Computed values

At the PBE+U level, Ba4MoCr3O12 [I4/mmm] shows an energy of formation of -2.66 eV/atom.
According to MACE-MPA-0 (machine-learned potential), B4N3P [Imm2] (remark: doubtful: it includes the strain energy of another functional's geometry) has an energy of formation of -0.57 eV/atom.
According to r2SCAN meta-GGA, Ru2Cu3Al5 [P4/mmm] has an energy of formation of -0.47 eV/atom.
At the PET-OMat-S (machine-learned potential) level, AlTaC2 [P3m1] shows an energy of formation of 0.02 eV/atom.
According to rSCAN, Ge2SbPTe5 [P3m1] (remark: doubtful: it includes the strain energy of another functional's geometry) has an energy of formation of 0.04 eV/atom.
At the rev-vdW-DF2 level, GeWS2Te2 [P3m1] shows an energy of formation of -0.18 eV/atom.
At the DFT-LDA level, Zr4Ti3N7 [C2/m] (remark: doubtful: it includes the strain energy of another functional's geometry) shows an energy of formation of -2.21 eV/atom.
At the DFT (PBE) level, TiTa3O8 [P4/mmm] (remark: doubtful) shows an energy of formation of -2.48 eV/atom.
According to PET-OMat-S (machine-learned potential), ordered In0.25Ga0.75Sb [P3m1] has an energy of formation of -0.12 eV/atom.
According to DFT (PBE), a sheet of WHfTe4 has an energy of formation of -0.29 eV/atom.
According to DFT (PBE), GaSb3N4 [P-43m] has an energy of formation of 0.75 eV/atom.
At the DFT (PBE) level, ordered LiCl0.75Br0.25 [Cmmm] shows an energy of formation of -1.79 eV/atom.
According to DFT (PBEsol), Cu2InAlO4 [P-3m1] has an energy of formation of -1.52 eV/atom.
At the DFT (PBEsol) level, KHgAs [P6_3/mmc] shows an energy of formation of -0.36 eV/atom.
According to DFT (PBEsol), AlInO3 [R32] has an energy of formation of -2.32 eV/atom.
According to DFT (PBEsol), HfTa2NbC4 [Cm] has an energy of formation of -0.78 eV/atom.